Task: estimate the WC result for tetragonal BeMgZn$_{2}$Te$_{4}$ (P-42m) (remark: doubtful: it includes the strain energy of another functional's geometry).
Answer: alloy formation enthalpy from the P-43m parent compounds BeZn$_{3}$Te$_{4}$ and BeMg$_{3}$Te$_{4}$ 14.32 meV per atom